Calculations on the reaction O-Ni(dmap)* + H2O → O-Ni(OH)* + Hdmap (co-reactant's ligand exchange; following O-H* + Ni(dmap)2 → O-Ni(dmap)* + Hdmap; the grafted Ni is bonded to one O of the surface; dmap = 1-dimethylamino-2-propoxo) on α-cristobalite SiO2(101) terminated by 4.9 non-geminal single silanol groups per nm² (A = 1.63 nm² per surface cell) with r2SCAN+rVV10 (remark: the reference surface isn't in its lowest form; the reference surface relaxed to a lower form) yield a H-O distance at the transition state (a bond that the reaction forms) of 1.17 Å, a Ni-O distance at the transition state (a bond that the reaction forms) of 2.02 Å, a O-H distance at the transition state (a bond that the reaction breaks) of 1.25 Å, a Ni-O distance at the transition state (a bond that the reaction breaks) of 2.06 Å, a Ni-N distance at the transition state (a bond that the reaction breaks) of 2.11 Å and a lower bound on the transition state's imaginary frequency of 543 cm-1.